{"formula": "MnPd5", "sg": "P-62m", "case": "(10-10) surface, ending in 2 Pd over MnPd", "xc": "r2SCAN", "moment within spheres of topmost atoms (Mn) [μB]": 4.23}
{"formula": "InV₂O₅", "sg": "No. 63", "case": "(023) surface, terminated by O over O, O, O, In and V₂O", "xc": "r2SCAN", "moment within spheres of topmost atoms (V) [μB]": 1.33}
{"formula": "CaAg₂F₆", "sg": "No. 2", "case": "(11̄0) surface, terminated by F over F, F and CaAg₂", "xc": "r2SCAN+rVV10", "moment within spheres of topmost atoms (Ag) [μB]": 0.56}
{"formula": "CaWF₅", "sg": "No. 15", "case": "(111̄) surface, terminated by half a layer of W over 2 F", "xc": "r2SCAN+U", "moment within spheres of topmost atoms (W) [μB]": 1.66}
{"formula": "Mg₄NiO₅", "sg": "No. 12", "case": "(101) surface, terminated by Mg₄NiO₅ over Mg₄NiO₅", "xc": "r2SCAN+U", "moment within spheres of topmost atoms (Ni) [μB]": 1.68}
{"formula": "NiSnF6", "sg": "R-3", "case": "(10-11) surface, ending in half a plane of Ni over F", "xc": "r2SCAN+U", "moment within spheres of topmost atoms (Ni) [μB]": 1.71}
{"formula": "Rb₂Co₃S₄", "sg": "No. 72", "case": "(110) surface, terminated by Rb over 2 S", "xc": "r2SCAN", "moment within spheres of topmost atoms (Co) [μB]": 2.06}
{"formula": "Cu₂Te₂O₅Cl₂", "sg": "No. 81", "case": "(100) surface, terminated by half a layer of O over Cl", "xc": "r2SCAN", "moment within spheres of topmost atoms (Cu) [μB]": 0.64}